DFT results

At the r²SCAN+rVV10 level, Sr2MgIrO6 (space group I4/m) shows a max. atomic moment of 1.11 μB, a spontaneous magnetization of 0.00 T and a ferromagnetic stabilization energy relative to the lowest competing magnetic order of -85 meV per magnetic atom.
At the PBEsol+DMFT at 600 K with a fixed double counting, paramagnetic level, CoRh2Ge (space group I4/mmm, No. 139) (double counting: fixed, kelvin: 600) shows a DMFT bandgap Eg in the PM phase of 0.0 eV, a DMFT mass enhancement of 1.8, a γ per formula unit (DMFT) of 9.9 mJ/(mol K²), a DMFT long-time local moment along one axis in the paramagnetic state, maximum over sites of 1.9 μB and a largest single-axis instantaneous local moment from dynamical mean-field theory of 2.02 μB.
According to r²SCAN+rVV10, Cs2TlNbTe4 (space group I-42d) has an E_form of -0.77 eV per atom.
At the r²SCAN+rVV10 level, Mo2V2O11 (space group P-1, No. 2) shows a strongest IR peak position of 170 cm-1, a maximum IR mode intensity of 7407 km/mol per formula unit, a total integrated infrared absorption intensity per unit volume of 169.53 km/mol per Å³, a fraction of the total IR intensity in the strongest line of 22 % and an ω_max(Γ) without LO-TO splitting of 1011 cm-1.
According to r²SCAN+U+rVV10, TiCuCl6 (space group P-1, No. 2) has a cell volume per atom of 23.5 Å^3/atom.
At the r2SCAN level, ScMn6Ga2Ge4 (space group P6/mmm) shows a ρ of 7.14 g cm⁻³, an energy relative to competing phases of 57 meV per atom, a cohesive energy (E_coh) of 3.68 eV per atom and a D(EF) of 0.45 per eV per atom.
At the r²SCAN+D4 level, WIrGa (space group F-43m) shows a ρ of 14.50 g cm⁻³ and an energy relative to competing phases of 127 meV per atom.
At the PBE level, BeF2 (space group P4_2/mmc, No. 131) shows a theoretical E_gap of 7.82 eV.
At the r²SCAN+U+rVV10 level, cubic perovskite MnRbCl3 shows an E_form of -1.94 eV per atom. In experiments on MnRbCl3 (hexagonal, hexagonal BaTiO3 type, P63/mmc), the formation enthalpy is -224.7 kcal/mol (298 K, solution calorimetry).
According to r2SCAN, BiAg2NaF6 (space group P2_1/c, No. 14) has a theoretical E_gap of 3.68 eV.
At the r²SCANh level, ZnLu3NaO6 (space group R-3c, No. 167) shows a theoretical direct gap Eg^dir of 5.40 eV, a ρ of 9.35 g cm⁻³ and an energy relative to competing phases of 149 meV per atom.
According to r2SCAN, PaTlF6 (space group Fm-3m, No. 225) has an E_form of -3.52 eV per atom.
At the r²SCAN+U+rVV10 level, TlCrCl3 (space group Cc) shows a theoretical E_gap of 0.86 eV.
According to r2SCAN, Co3NiMgO8 (space group R-3m, No. 166) has a ρ of 4.91 g cm⁻³, a cohesive energy (E_coh) of 4.74 eV per atom and a D(EF) of 0.119 per eV per atom.
At the r²SCAN+U level, Mn3PtO6 (space group Cmmm) shows a theoretical E_gap of 0.00 eV.
At the r2SCAN level, CuK2O2 (space group Immm, No. 71) shows a max. atomic moment of 0.58 μB, a spontaneous magnetization of 0.00 T and a ferromagnetic stabilization energy relative to the lowest competing magnetic order of -9.8 meV per magnetic atom.